Calculated properties

crystal & symmetry & functional & result \\
\hline
monoclinic MoVZn2RbO8 & C2/c & r2SCAN & density ρ 3.44 g cm⁻³; energy relative to competing phases 25 meV/atom; E_coh per atom 4.96 eV per atom \\
hexagonal NaGeP & P63mc & r2SCAN+rVV10 & density ρ 3.29 g cm⁻³; E_coh per atom 3.27 eV per atom \\